[rev-vdW-DF2 in VASP] fluorite-type nickel disilicide: heat of formation = -0.34 eV per atom [measured: formation enthalpy = -94.2 kJ/mol, or -0.325 eV/atom (298 K)]
[rev-vdW-DF2] hydroxylated m-HfO2(-111) with 2.3 terminal and 2.3 bridging OH groups per nm², band of the O-H stretch of hydrogen-bonded OH bonded to two Hf (2 modes per cell) at the reacting site before the step O-H* + Hf(OMe)4 → O-Hf(OMe)3* + MeOH, 1.3 nm² surface cell: average bond length for the stretching mode = 1.012 Å
[r²SCAN] non-crystalline In–Ga–Zn oxide with [In]:[Ga]:[Zn] = 1:2:1, O atom (neighbours Ga at 1.87 Å (which has 3 O), Zn at 1.96 Å (4 O), Zn at 2.08 Å (4 O), In at 2.18 Å (6 O); 2.85 Å from the defect) at an O vacancy (charge +1; the missing O was bonded to 3 Ga; nearest metals Ga at 1.8 Å, Ga at 1.9 Å, Ga at 2.1 Å, Zn at 2.7 Å and Ga at 3.6 Å) (remark: a learned potential made the glass; this form is never the stable one in HSE06): N_s↑ − N_s↓ in the atom's PAW sphere = 0.007 electrons, p contribution to the atom's net spin in its projector augmented-wave (PAW) sphere = 0.055 electrons
[ωB97M-V//ωB97X-D3(BJ)] gas-phase dissociative electron attachment e⁻ + EtOH → OEt⁻ + H, parent molecule: ethanol (remark: not checked against measurements): thermochemical threshold at 0 K = 2.77 eV
[PBEsol on r2SCAN geometries] Zn interstitial in a-MgAl2O4, charge state +1, E_F at midgap, averaged over the lowest-energy site of each cell (remark: not checked against measurements; a learned potential made the glass): solution energy referenced to bulk Zn = 1.39 eV, formation energy with μ_Zn set to the energy of an isolated Zn atom = -0.19 eV
[optB86b-vdW] an antiparallel bilayer of WS2 in AbA BaB stacking, sites lettered from the bottom, anions in capitals (remark: not checked against measurements): rigid-layer shear mode frequency = 17.5 1/cm, rigid-layer breathing mode frequency = 30.5 1/cm
[ωB97M-V//ωB97X-D3(BJ)] gas-phase dissociation BH2(SiMe3)⁺ (rearranged) → BH(SiMe3) + H⁺ (remark: not checked against measurements): energy change on dissociation at 0 K = 9.49 eV
[optB88-vdW//rev-vdW-DF2] MoF5 adsorbate on the silicon-terminated (112) face of tetragonal-phase MoSi2 (remark: the same calculation in rev-vdW-DF2 missed its lab check): E_ads (negative if bound) = -2.87 eV, formation energy E_f with respect to solid molybdenum and gaseous HF and H2 = -3.90 eV